DFT results

When Tl₂LaPuSe₄ (P2/m) is calculated with r²SCAN+rVV10 shifted to the HSE06 gap, the refractive index n for 589 nm light polarised almost normal to the a–b plane is 2.69, the refractive index n at 6° from [100] (λ = 589 nm) is 2.76 and the refractive index for 589 nm light polarised parallel to the b-axis is 2.85.
We ran r²SCAN+U shifted to the HSE06 gap on Na3CeI4Br2 (C2) and found that its index of refraction at 589 nm for light polarized 47° from the c-axis is 1.75, its refractive index for 589 nm light polarised parallel to the b-axis is 1.76 and its refractive index n at 26° from [100] (λ = 589 nm) is 1.78.
When CsRbLi₄Sb₂ (Pmm2) is calculated with r²SCAN+rVV10 shifted to the HSE06 gap, the real part of the refractive index for E ∥ a at 589 nm is 2.85, the refractive index for 589 nm light polarised parallel to the b-axis is 3.14 and the refractive index n_c at 589 nm is 3.05.
We ran r²SCAN shifted to the HSE06 gap on Sr2BiAmO6 (P21/c) and found that its refractive index for 589 nm light polarised parallel to the b-axis is 2.61, its index of refraction at 589 nm for light polarized 7° from the c-axis is 2.49 and its n (λ = 589 nm, E nearly ⊥ bc) is 3.91.
When Pb₄GaSb₃O₁₃ (R3m) is calculated with r²SCAN shifted to the HSE06 gap, the refractive index for 589 nm light polarised normal to the c axis is 2.30 and the refractive index n_c at 589 nm is 2.32.
We ran r²SCAN+rVV10 shifted to the HSE06 gap on Ba2SrI6 (P-62m) and found that its refractive index for 589 nm light polarised normal to the c axis is 2.15 and its refractive index n_c at 589 nm is 2.11.
We ran r²SCAN shifted to the HSE06 gap on K₃Y₃TcO₈ (R3̄m) and found that its refractive index for 589 nm light polarised normal to the c axis is 1.91 and its refractive index n_c at 589 nm is 1.78.
When NiCoV₄O₁₂ (P1) is calculated with r²SCAN+U shifted to the HSE06 gap, the real part of the refractive index for E ∥ a at 589 nm is 2.16, the refractive index for 589 nm light polarised at an angle of 43° to the b-axis is 2.30 and the index of refraction at 589 nm for light polarized 45° from the c-axis is 2.33.
We ran r²SCAN+rVV10 shifted to the HSE06 gap on CsAgTe (P6̄m2) and found that its refractive index for 589 nm light polarised normal to the c axis is 2.95 and its refractive index n_c at 589 nm is 2.23.
We ran r²SCAN shifted to the HSE06 gap on CsCaZrF₇ (Cmcm) and found that its real part of the refractive index for E ∥ a at 589 nm is 1.50, its refractive index for 589 nm light polarised parallel to the b-axis is 1.50 and its refractive index n_c at 589 nm is 1.48.
When CaZnOSe (Pnma) is calculated with r²SCAN shifted to the HSE06 gap, the real part of the refractive index for E ∥ a at 589 nm is 2.19, the refractive index for 589 nm light polarised parallel to the b-axis is 2.33 and the refractive index n_c at 589 nm is 2.20.
When Tl2Ra2Cu2HgO8 (I4mm) is calculated with r²SCAN shifted to the HSE06 gap, the refractive index for 589 nm light polarised normal to the c axis is 2.70 and the refractive index n_c at 589 nm is 2.20.
When Bi₂CuScSe₅ (Cmc2₁) is calculated with r²SCAN+rVV10 shifted to the HSE06 gap, the real part of the refractive index for E ∥ a at 589 nm is 4.21, the refractive index for 589 nm light polarised parallel to the b-axis is 4.31 and the refractive index n_c at 589 nm is 4.38.
We ran r²SCAN+rVV10 shifted to the HSE06 gap on SrIn₄S₇ (Pmmn) and found that its real part of the refractive index for E ∥ a at 589 nm is 2.60, its refractive index for 589 nm light polarised parallel to the b-axis is 2.63 and its refractive index n_c at 589 nm is 2.53.
We ran r²SCAN shifted to the HSE06 gap on Y₂Zr₂O₇ (P2₁) and found that its refractive index n at 36° from [100] (λ = 589 nm) is 2.02, its index of refraction at 589 nm for light polarized 44° from the c-axis is 2.02 and its refractive index for 589 nm light polarised parallel to the b-axis is 2.08.
We ran r²SCAN+rVV10 shifted to the HSE06 gap on C₂₆H₂₄CoN₂O₁₂ (P1̄) and found that its refractive index n at 31° from [100] (λ = 589 nm) is 1.53, its refractive index for 589 nm light polarised at an angle of 44° to the b-axis is 1.77 and its index of refraction at 589 nm for light polarized 39° from the c-axis is 1.91.